Ca2NiPt4Ga3 (P-4m2) | DFT-r2SCAN | ρλ along the worst axis 23.8 ×10⁻¹⁶ Ω m² | transport spin polarization 12 %
SmB2C2 (#127) | DFT-r2SCAN | mean Bader effective charge Q_B of Sm 1.74 e | mean Bader effective charge Q_B of B 1.72 e | mean Bader effective charge Q_B of C -2.59 e
Cs2AgAuBr2Cl4 (#139) | r2SCAN+rVV10 | hole effective mass in the ab plane 0.50 m0 | c-axis hole effective mass 0.44 m0
Pr5Zr3Ni16As12 (praseodymium zirconium nickel arsenide) (#189) | DFT-r2SCAN | formation energy from the elements -0.88 eV per atom